Computed values

At the OFR2 level, Fe₃Pd₂Pt₂Ni₂ [Cm, monoclinic] (remark: doubtful: it includes the strain energy of another functional's geometry) shows an energy of mixing from Fe3Pt4Ni2 and Fe3Pd4Ni2 in the C2/m structure of -8.009 meV/atom.